r²SCAN gives LiSc2O3 (P-3m1) a mass per unit volume of 3.84 g/cm³, an E_hull (compound itself excluded from the hull) of 86 meV/atom, a cohesive energy (E_coh) of 6.18 eV atom⁻¹ and a DOS(E_F) of 0.22 per eV per atom.

r²SCAN predicts that GeSi₃C₄ (P-4m2, #115) has a mass per unit volume of 3.97 g/cm³, an E_hull (compound itself excluded from the hull) of 105 meV/atom and a cohesive energy (E_coh) of 6.16 eV atom⁻¹.

r²SCAN predicts that CuTa3O8 (Ibam) has a mass per unit volume of 9.12 g/cm³, an E_hull (compound itself excluded from the hull) of 29 meV/atom and a cohesive energy (E_coh) of 6.95 eV atom⁻¹.

r2SCAN+rVV10 gives InSe (Pbca) a mass per unit volume of 6.01 g/cm³, an E_hull (compound itself excluded from the hull) of 24 meV/atom and a cohesive energy (E_coh) of 3.29 eV atom⁻¹. Experiment gives InSe (phase not stated) a density of 5.55 g/cm³.

r²SCAN gives Cu₄YSi₃ (P4/mmm, #123) a mass per unit volume of 5.96 g/cm³, an E_hull (compound itself excluded from the hull) of 38 meV/atom, a cohesive energy (E_coh) of 4.59 eV atom⁻¹ and a DOS(E_F) of 0.29 per eV per atom.

r²SCAN predicts that NiCoSi₄ (R-3m, #166) has a mass per unit volume of 5.03 g/cm³, an E_hull (compound itself excluded from the hull) of -25 meV/atom, a cohesive energy (E_coh) of 5.10 eV atom⁻¹ and a DOS(E_F) of 0.17 per eV per atom.

r²SCAN gives Ni5Ir (C2/m) a mass per unit volume of 11.90 g/cm³, an E_hull (compound itself excluded from the hull) of 15 meV/atom, a cohesive energy (E_coh) of 5.06 eV atom⁻¹ and a DOS(E_F) of 1.11 per eV per atom.

PBEsol predicts that Bi₃PbLi₄ (I4/mmm, #139) has a mass per unit volume of 7.80 g/cm³ and a DOS(E_F) of 0.32 per eV per atom.

r²SCAN gives Nb3S4 (P63/m) a mass per unit volume of 4.95 g/cm³, a cohesive energy (E_coh) of 5.73 eV atom⁻¹ and a DOS(E_F) of 0.467 per eV per atom.

r²SCAN gives AgZn2AlSe4 (I-42m) a mass per unit volume of 5.10 g/cm³, an E_hull (compound itself excluded from the hull) of 10 meV/atom and a cohesive energy (E_coh) of 3.22 eV atom⁻¹.

r²SCAN gives Zn₂GeAs₅ (I-42m, #121) a mass per unit volume of 5.17 g/cm³, an E_hull (compound itself excluded from the hull) of 107 meV/atom, a cohesive energy (E_coh) of 2.73 eV atom⁻¹ and a DOS(E_F) of 0.25 per eV per atom.

r²SCAN gives InSc₃O₆ (R-3, #148) a mass per unit volume of 4.68 g/cm³, an E_hull (compound itself excluded from the hull) of 57 meV/atom and a cohesive energy (E_coh) of 6.45 eV atom⁻¹.

r²SCAN predicts that Sn₂LiAs₂ (R-3m, #166) has a mass per unit volume of 5.51 g/cm³, an E_hull (compound itself excluded from the hull) of 7 meV/atom, a cohesive energy (E_coh) of 3.06 eV atom⁻¹ and a DOS(E_F) of 0.32 per eV per atom.

r²SCAN gives Sc3VB8 (P6/mmm) a mass per unit volume of 4.01 g/cm³, an E_hull (compound itself excluded from the hull) of 12 meV/atom, a cohesive energy (E_coh) of 6.40 eV atom⁻¹ and a DOS(E_F) of 0.20 per eV per atom.

r²SCAN gives Zr₇Ca₂O₁₆ (P-1, #2) a mass per unit volume of 5.30 g/cm³ and a cohesive energy (E_coh) of 7.25 eV atom⁻¹.

r²SCAN predicts that fcc Ir (Fm-3m) has a mass per unit volume of 22.47 g/cm³, an E_hull (compound itself excluded from the hull) of 0 meV/atom, a cohesive energy (E_coh) of 7.12 eV atom⁻¹ and a DOS(E_F) of 0.87 per eV per atom. Experiment gives Ir (Fm-3m) a density of 22420 kg/m³ (at STP) and a cohesive energy of 6.94 eV per atom (fcc).